Computed values

B3LYP-D4/C-PCM gives the second intermediate in the aqueous cleavage of the Ge-Ge bond of Ge(OH)3-GeH3 (a cluster model of germanium) by HF2⁻ (3 further explicit waters, etchant at 1 mol/L, associative path; at this point: with the bond broken and a new group on the center) a bond angle between the newly attached and departing groups of 152 degrees.